1. full-Heusler FeCo2Ge, (110) surface plane, 8.0 Å film: GGA-PBEsol surface energy 1.90 J/m2
2. rock-salt BaTe (Fm-3m), (110) surface plane, 17.5 Å film: GGA-PBEsol (remark: doubtful: it includes the strain energy of another functional's geometry) surface energy 0.56 J/m2
3. monoclinic CoGe, (100) surface plane, 5.7 Å film: r²SCAN (remark: doubtful: it includes the strain energy of another functional's geometry) surface energy 1.87 J/m2
4. bcc Fe (Im-3m), (110) surface plane, 10.0 Å film: MACE-MPA-0 (machine-learned potential) surface energy 2.34 J/m2; vs expt.: Fe (δ, Im-3m): mean surface energy = 2.08 J/m² (polycrystal)
5. MoP (P-6m2), (11-20) surface, 9.6 Å film: WC (remark: doubtful: it includes the strain energy of another functional's geometry) surface energy 2.68 J/m2
6. Pb4TeSSe2 (P4mm), (110) surface, 15.4 Å film: r²SCAN (remark: doubtful: it includes the strain energy of another functional's geometry) surface energy 0.19 J/m2
7. Cu2InAlO4 (R-3m), (11-20) surface plane, 7.7 Å film: GGA-PBE (remark: doubtful: it includes the strain energy of another functional's geometry) surface energy 0.65 J/m2
8. TiMoC (I-4m2), (100) surface, 4.2 Å film: SevenNet-0 (machine-learned potential) surface energy 2.05 J/m2